At the hybrid DFT (HSE06) level, monoclinic MgSnO₃ in P2₁/m, No. 11 (-1.6% uniaxial strain parallel to [010]) shows a calculated minimum vertical band gap of 4.276 eV, a strain-induced change in total energy of 2.430 meV atom⁻¹ and a uniaxial normal stress (compression negative) of -3.764 GPa. At the r²SCAN0 level, monoclinic Ag₃In₂GaTe₆ in C2, No. 5 shows a calculated minimum vertical band gap of 1.533 eV. According to hybrid DFT (HSE06), hexagonal InBiO₂ in P6₃/mmc, No. 194 (biaxial ε∥ = -2.4%, (11-20) plane) has a volume per atom of 16.2 Å^3/atom. According to r²SCAN+SOC, trigonal Ga₂Al₄AsSb₅ in P3m1, No. 156 has a volume per atom of 28.1 Å^3/atom.